Calculated properties

Calculations on RbPuSnCl6 (P312) with r²SCAN+U yield a modulus of the Pu atomic spin moment with SO coupling of 4.56 Bohr magnetons and a spin contribution to the total magnetic moment with SOC of 4.86 μB per formula unit.
With r²SCAN+U, we obtain for CsTl2PuCl6 (P21/c) a modulus of the Pu atomic spin moment with SO coupling of 4.55 Bohr magnetons and a spin contribution to the total magnetic moment with SOC of 4.85 μB per formula unit.